At the r2SCAN level, Mn2NiPd6 in Fmmm shows a n(Mn 3d) per atom summed over filled states of 5.5, a DOS-weighted average of E − E_F over occupied Mn 3d states of -2.94 eV, a n(Ni 3d) per atom summed over filled states of 8.7, a DOS-weighted average of E − E_F over occupied Ni 3d states of -1.75 eV, a n(Pd 4d) per atom summed over filled states of 9.4 and a DOS-weighted average of E − E_F over occupied Pd 4d states of -2.74 eV. At the r²SCAN+rVV10 level, Ta2VSe2S4 in Cm shows a n(Ta 5d) per atom summed over filled states of 3.8, a n(V 3d) per atom summed over filled states of 3.8, a vanadium 3d band centre (filled states only, valence band top at zero) of -1.69 eV, a n(Se 4p) per atom summed over filled states of 4.3, a selenium 4p band centre (filled states only, valence band top at zero) of -2.55 eV and a n(S 3p) per atom summed over filled states of 4.4. At the r²SCAN+rVV10 level, copper strontium tin selenide (SrCu2SnSe4) in I222 shows a n(Cu 3d) per atom summed over filled states of 9.8, a copper 3d band centre (filled states only, valence band top at zero) of -2.33 eV, a n(Sn 5s) per atom summed over filled states of 1.3, a tin 5s band centre (filled states only, valence band top at zero) of -9.28 eV, a n(Sn 5p) per atom summed over filled states of 2.1 and a n(Se 4p) per atom summed over filled states of 4.8. At the r²SCAN+rVV10 level, RbPb2LaBr8 in P2/m shows a n(La 4f) per atom summed over filled states of 0.2, a lanthanum 4f band centre (filled states only, valence band top at zero) of -1.08 eV, a n(Br 4p) per atom summed over filled states of 5.5 and a bromine 4p band centre (filled states only, valence band top at zero) of -1.41 eV. According to r2SCAN, Na3Ga(PO4)2 in P-1 has a n(Ga 4s) per atom summed over filled states of 0.5, a gallium 4s band centre (filled states only, valence band top at zero) of -7.13 eV, a n(Ga 4p) per atom summed over filled states of 0.8, a gallium 4p band centre (filled states only, valence band top at zero) of -4.96 eV, a n(P 3p) per atom summed over filled states of 1.1 and a phosphorus 3p band centre (filled states only, valence band top at zero) of -4.71 eV. According to r2SCAN, LaAu2AlSn in P4/nmm has a n(La 5d) per atom summed over filled states of 2.2, a DOS-weighted average of E − E_F over occupied La 5d states of -2.27 eV, a n(La 4f) per atom summed over filled states of 0.2, a DOS-weighted average of E − E_F over occupied La 4f states of -1.71 eV, a n(Au 5d) per atom summed over filled states of 9.6 and a DOS-weighted average of E − E_F over occupied Au 5d states of -5.28 eV. At the r2SCAN level, Y2ZnGe2 in C2/m shows a n(Ge 4p) per atom summed over filled states of 3.3 and a DOS-weighted average of E − E_F over occupied Ge 4p states of -2.88 eV. According to r²SCAN+rVV10, BaLaAg2Sb2 in P-3m1 has a n(Ag 4d) per atom summed over filled states of 9.8, a DOS-weighted average of E − E_F over occupied Ag 4d states of -5.69 eV, a n(Sb 5s) per atom summed over filled states of 1.6, a DOS-weighted average of E − E_F over occupied Sb 5s states of -10.03 eV, a n(Sb 5p) per atom summed over filled states of 4.2 and a DOS-weighted average of E − E_F over occupied Sb 5p states of -2.94 eV. At the r2SCAN level, Nb3MoRu2 in Cmmm shows a n(Nb 4d) per atom summed over filled states of 4.0, a DOS-weighted average of E − E_F over occupied Nb 4d states of -3.21 eV, a n(Mo 4d) per atom summed over filled states of 5.3, a DOS-weighted average of E − E_F over occupied Mo 4d states of -2.69 eV, a n(Ru 4d) per atom summed over filled states of 7.2 and a DOS-weighted average of E − E_F over occupied Ru 4d states of -3.41 eV. At the r²SCAN+rVV10 level, Rb4PaU3S12 in Im-3m shows a n(U 5f) per atom summed over filled states of 2.9, a uranium 5f band centre (filled states only, valence band top at zero) of -1.07 eV, a n(S 3p) per atom summed over filled states of 4.5 and a sulfur 3p band centre (filled states only, valence band top at zero) of -2.03 eV. At the r2SCAN level, VCoNi2 in I-4m2 shows a n(V 3d) per atom summed over filled states of 4.0, a DOS-weighted average of E − E_F over occupied V 3d states of -2.49 eV, a n(Co 3d) per atom summed over filled states of 7.8, a DOS-weighted average of E − E_F over occupied Co 3d states of -2.51 eV, a n(Ni 3d) per atom summed over filled states of 8.8 and a DOS-weighted average of E − E_F over occupied Ni 3d states of -2.29 eV. According to r²SCAN+rVV10, RbHgAuS2 in P2/c has a n(S 3p) per atom summed over filled states of 5.0 and a sulfur 3p band centre (filled states only, valence band top at zero) of -2.76 eV. According to r2SCAN, ZrCuAu2Zn2 in P-3m1 has a n(Zn 3d) per atom summed over filled states of 10 and a DOS-weighted average of E − E_F over occupied Zn 3d states of -7.57 eV. At the r²SCAN+rVV10 level, C16H19BrO2S in P-1 shows a n(S 3p) per atom summed over filled states of 2.8, a sulfur 3p band centre (filled states only, valence band top at zero) of -4.79 eV, a n(Br 4p) per atom summed over filled states of 5.0 and a bromine 4p band centre (filled states only, valence band top at zero) of -2.62 eV. According to r2SCAN, La2Ni3Zn5 in P-4m2 has a n(La 5d) per atom summed over filled states of 2.7, a DOS-weighted average of E − E_F over occupied La 5d states of -2.34 eV, a n(La 4f) per atom summed over filled states of 0.2, a DOS-weighted average of E − E_F over occupied La 4f states of -1.54 eV, a n(Ni 3d) per atom summed over filled states of 8.9 and a DOS-weighted average of E − E_F over occupied Ni 3d states of -1.73 eV. According to r²SCAN+rVV10, BaScSb in I4/mmm has a n(Ba 5p) per atom summed over filled states of 6.0, a DOS-weighted average of E − E_F over occupied Ba 5p states of -14.36 eV, a n(Sc 3d) per atom summed over filled states of 1.8, a DOS-weighted average of E − E_F over occupied Sc 3d states of -1.44 eV, a n(Sb 5s) per atom summed over filled states of 1.7 and a DOS-weighted average of E − E_F over occupied Sb 5s states of -9.56 eV.